Computed values

Q: What does hybrid DFT (HSE06) give for the (211) surface of HfZrO4 (I41md) (ending in O over Hf, O, O and Hf, from the bulk band edges)?
A: The electron affinity is 2.34 eV.

Task: estimate the DFT (r2SCAN) result for the K3LiSi4(010) surface (Pnma, no. 62) (outermost layer half a layer of Li, subsurface K, from the bulk band edges).
Answer: electron affinity 0.97 eV